With DFT (PBEsol), we obtain for a neutral vacant Cl site (VCl) in vacancy-ordered double perovskite rubidium hexachloroplatinate (Fm-3m) (36 atoms/cell) an average outward displacement of the defect's nearest neighbors of -0.027 Å and a maximum host-atom displacement of 0.157 Å.
Calculations on a neutral Mo-on-S antisite defect (MoS) in MoSSe (P-6m2) (24-atom simulation cell, +2% equibiaxial strain parallel to (0001)) with rev-vdW-DF2 yield an average outward displacement of the defect's nearest neighbors of -0.060 Å and a maximum host-atom displacement of 0.093 Å.